First-principles data

r2SCAN gives substitutional Au on the Cu site at the (111) extrinsic stacking fault in Cu (space group Fm-3m) (remark: not checked against measurements) a segregation energy at the site closest to the fault plane (negative = bound) of -0.006 eV and a segregation energy at the lowest-energy site near the fault (negative = bound) of -0.010 eV.
r2SCAN gives Bi_Si at the (110) APB in SiC (space group F-43m) (after in-plane rigid-body translation from the ideal configuration, in the +1 charge state) (remark: not checked against measurements; the reference site may not be converged) a segregation energy at the site closest to the fault plane (negative = bound) of -0.754 eV.
r2SCAN predicts that calcium on a ruthenium site at an I2-type (0001) stacking fault in Ru (space group P63/mmc) (remark: not checked against measurements; the reference site may not be converged) has a segregation energy at the site closest to the fault plane (negative = bound) of -1.014 eV.